Compound & Case & Functional & Remark & Result \\
\hline
a free-standing (001) film of 6 cation layers cut from tetragonal (P42/nmc) Hf0.5Zr0.5O2 & indexed on a 3.6 × 3.6 × 5.2 Å cell, Hf and Zr in alternate planes, in-plane lattice relaxed, with areas as cut, bare & PBEsol on r2SCAN+rVV10 geometries & not checked against measurements; the film left that phase as it relaxed, and what it became depends on the search & slab energy in excess of the bulk crystal divided by the total area of both surfaces 0.906 J/m²; relative energy ΔE referenced to monoclinic P21/c bulk 348.2 meV per cation; abs(E_vac(top face) − E_vac(bottom face)) 0.00 eV \\
vacuum-separated ZrO₂ (111) slab containing 5 cation planes and constructed from the non-centrosymmetric orthorhombic structure (space group Pca2_1) & polar axis along c, 1 HCl adsorbed on each surface per 46 Å² cell & LDA on r2SCAN+rVV10 geometries & not checked against measurements; includes the effect of the field from its faces' net charge; it may have no barrier to the lower form; only metastable & slab energy in excess of the bulk crystal and free HCl at 0 K, divided by the total area of both surfaces 0.871 J/m²; relative energy ΔE taking the bulk m-phase (P21/c) and isolated HCl at 0 K as zero 288.8 meV per cation; binding energy per adsorbed HCl relative to the pristine film (negative for favorable binding) -1.894 eV \\
vacuum-separated HfO₂ (011) slab containing 8 cation planes and constructed from the non-centrosymmetric orthorhombic structure (space group Pca2_1) & 37 Å² surface cell with 1 O chemisorbed on each side in a peroxide configuration, polar along [001] & r2SCAN on r2SCAN+rVV10 geometries & not checked against measurements; includes the effect of the field from its faces' net charge; it may have no barrier to the lower form; only metastable & slab energy in excess of the bulk crystal and free O₂ at 0 K, divided by the total area of both surfaces 1.934 J/m²; relative energy ΔE taking the bulk m-phase (P21/c) and isolated O₂ at 0 K as zero 622.2 meV per cation \\